DFT results

LiCaN [Pnma, no. 62], (011) surface, against: water by HSE06, with the vacuum from r2SCAN => ionisation potential at the HSE06 level 2.93 eV, HSE06 electron affinity 0.53 eV
Nb4O5I10 [C2, no. 5], (001) surface, against: water by HSE06, with the vacuum from r2SCAN+rVV10 => ionisation potential at the HSE06 level 6.16 eV, HSE06 electron affinity 4.75 eV
CaCdO2 [I4_1/amd, no. 141], (001) surface, against: water by HSE06, with the vacuum from r2SCAN => ionisation potential at the HSE06 level 4.85 eV, HSE06 electron affinity 2.30 eV